Computed values

formula; space group; system; theory; remark; result
monoclinic Li2Rb2S3TeZn2; C2; -; DFT (PBEsol); doubtful: it relaxed to a cell whose proportions differ from the given one's by over 8%; "hole effective mass mh* harmonically averaged over directions 0.674 m_e; mixing enthalpy with respect to I-4m2 RbLiZnTe2 and I-4m2 RbLiZnS2 22.66 meV/atom"
AlSF; P3m1; -; HSE06+D3; -; hole effective mass mh* harmonically averaged over directions 1.961 m_e
monoclinic MgO4Sn3; C2/m; -; r2SCAN+D3(BJ); -; hole effective mass mh* harmonically averaged over directions 0.758 m_e
trigonal CsF6LiZr; P312; -; DFT-LDA; -; hole effective mass mh* harmonically averaged over directions 2.671 m_e
monoclinic Hf2S10SnZr2; C2/m; 2D sheet, thickness 1 layer; DFT-LDA; -; hole effective mass mh* harmonically averaged over directions 0.309 m_e
monoclinic As2K; C2/m; -; DFT-LDA; doubtful: the gap is so narrow that the bands may be inverted; hole effective mass mh* harmonically averaged over directions 0.479 m_e
monoclinic S2Sb4SeTe3; Cm; 2D sheet, thickness 1 layer; r2SCAN+D3(BJ); -; hole effective mass mh* harmonically averaged over directions 0.727 m_e
rhombohedral HISeZr; R3m; -; LDA (VWN); -; hole effective mass mh* harmonically averaged over directions 0.940 m_e
Pb2GeBr6; P-31m; -; r2SCAN+rVV10; -; "hole effective mass mh* harmonically averaged over directions 0.953 m_e; Voigt–Reuss–Hill shear modulus 7.41 GPa; VRH Young's modulus 19.38 GPa; stiffness matrix element C11 35.72 GPa; stiffness matrix element C12 13.10 GPa; stiffness matrix element C13 10.25 GPa"
K2CdCl4; C2/m; -; r2SCAN-L; doubtful; hole effective mass mh* harmonically averaged over directions 1.756 m_e
trigonal Br4Sb4Se3Te; P3m1; -; DFT-LDA; -; "hole effective mass mh* harmonically averaged over directions 0.491 m_e; Voigt–Reuss–Hill shear modulus 16.16 GPa; VRH Young's modulus 41.02 GPa; stiffness matrix element C11 66.90 GPa; stiffness matrix element C12 21.05 GPa; stiffness matrix element C13 17.50 GPa"
tetragonal CsH2KPd; I4mm; -; DFT-LDA; doubtful; hole effective mass mh* harmonically averaged over directions 1.961 m_e
rhombohedral AsCaHZn; R-3m; -; DFT-LDA; -; hole effective mass mh* harmonically averaged over directions 0.249 m_e
trigonal Al2As2BP; P3m1; -; r2SCAN meta-GGA; -; "hole effective mass mh* harmonically averaged over directions 0.265 m_e; Voigt–Reuss–Hill shear modulus 51.18 GPa; VRH Young's modulus 128.6 GPa; stiffness matrix element C11 146.2 GPa; stiffness matrix element C12 52.71 GPa"
trigonal In2SeTe; P-3m1; 2D sheet, thickness 1 layer; r2SCAN+rVV10; -; hole effective mass mh* harmonically averaged over directions 0.242 m_e
Cs2LiAgBr4; P4mm; -; r2SCAN meta-GGA; -; "hole effective mass mh* harmonically averaged over directions 1.108 m_e; median of the energy distribution of optical transitions 8.883 eV"